Calculated properties

According to r2SCAN, ZrVRh6 (space group P4/mmm) has a resistivity times mean free path along worst axis of 11.5 ×10⁻¹⁶ Ω m². According to r2SCAN+rVV10, monoclinic Y4Sb2TeSe (space group P2/m) has a resistivity times mean free path along worst axis of 22.2 ×10⁻¹⁶ Ω m². According to r2SCAN, LaYCoCu (space group Amm2) has a resistivity times mean free path along worst axis of 32.2 ×10⁻¹⁶ Ω m² and a spin polarisation of current of 33 %. At the r2SCAN level, monoclinic Ti4Nb2In3N3 (space group C2/c) shows a resistivity times mean free path along worst axis of 32.6 ×10⁻¹⁶ Ω m². At the r2SCAN level, BaNi2AsP (space group I4mm) shows a resistivity times mean free path along worst axis of 28.1 ×10⁻¹⁶ Ω m². According to r2SCAN, monoclinic Fe4ZnN (space group C2/c) has a resistivity times mean free path along worst axis of 24.5 ×10⁻¹⁶ Ω m² and a spin polarisation of current of 16 %. According to r2SCAN, tetragonal U2IrC2 (space group I4/mmm) has a resistivity times mean free path along worst axis of 32.6 ×10⁻¹⁶ Ω m² and a spin polarisation of current of -32 %. At the r2SCAN level, tetragonal Y3Cu4As4O2 (space group I4/mmm) shows a resistivity times mean free path along worst axis of 346 ×10⁻¹⁶ Ω m². According to r2SCAN+rVV10, orthorhombic Sb (antimony) (space group Pmma) has a resistivity times mean free path along worst axis of 35.9 ×10⁻¹⁶ Ω m². According to r2SCAN, ZrPdPt4 (space group C2/m) has a resistivity times mean free path along worst axis of 14.0 ×10⁻¹⁶ Ω m². At the r2SCAN level, tetragonal PdGa5 (space group I4/mcm) shows a resistivity times mean free path along worst axis of 29.0 ×10⁻¹⁶ Ω m². According to r2SCAN, Sc2AuAl2 (space group P4/mbm) has a resistivity times mean free path along worst axis of 23.0 ×10⁻¹⁶ Ω m². At the r2SCAN level, orthorhombic Pd5Bi3 (space group Cmcm) shows a resistivity times mean free path along worst axis of 19.5 ×10⁻¹⁶ Ω m². According to r2SCAN, orthorhombic ZrPdGe (space group Pnma) has a resistivity times mean free path along worst axis of 239 ×10⁻¹⁶ Ω m². According to r2SCAN, trigonal Ba2MgSn6 (space group P-3m1) has a resistivity times mean free path along worst axis of 55.8 ×10⁻¹⁶ Ω m². According to r2SCAN, La2PtSn2 (space group C2/m) has a resistivity times mean free path along worst axis of 44.8 ×10⁻¹⁶ Ω m². At the r2SCAN level, trigonal Ba3In2Ga4 (space group P3m1) shows a resistivity times mean free path along worst axis of 197 ×10⁻¹⁶ Ω m² and a spin polarisation of current of 2 %. According to r2SCAN, tetragonal ordered Mg0.5Zn0.5Ni (space group I4/mmm) has a resistivity times mean free path along worst axis of 16.0 ×10⁻¹⁶ Ω m². At the r2SCAN+rVV10 level, monoclinic Ag5RhBr12 (space group C2/m) shows a resistivity times mean free path along worst axis of 94.9 ×10⁻¹⁶ Ω m² and a spin polarisation of current of -75 %. At the r2SCAN level, orthorhombic Y3Pd4Si4 (space group Immm) shows a resistivity times mean free path along worst axis of 24.2 ×10⁻¹⁶ Ω m². According to r2SCAN, monoclinic Ni2Pt6Ga (space group C2/m) has a resistivity times mean free path along worst axis of 16.8 ×10⁻¹⁶ Ω m² and a spin polarisation of current of 28 %. According to r2SCAN, monoclinic TaV3Ru6 (space group P21/m) has a resistivity times mean free path along worst axis of 33.0 ×10⁻¹⁶ Ω m². At the r2SCAN level, tetragonal MgPd4Au3 (space group I4/mmm) shows a resistivity times mean free path along worst axis of 18.9 ×10⁻¹⁶ Ω m². According to r2SCAN, tetragonal Zr5GaSb2 (space group I4/mcm) has a resistivity times mean free path along worst axis of 40.0 ×10⁻¹⁶ Ω m².